Computed values

When VCo2Si (Fm-3m) is calculated with WC, the density of electronic states g(E) within roughly 0.2 eV on either side of the Fermi level is 0.988 states/eV per atom, the Fermi velocity averaged over the Fermi surface is 1.981 10⁵ m/s, the spin polarization near the Fermi level is 22.96 % and the max. atomic spin moment ms is 0.953 μ_B. We ran PBEsol on W4MoC5 (Cm) (-1% uniaxial strain along [010]) and found that its density of electronic states g(E) within roughly 0.2 eV on either side of the Fermi level is 0.160 states/eV per atom, its strain energy is 2.396 meV atom⁻¹ and its σ (uniaxial, tension positive) is -6.794 GPa.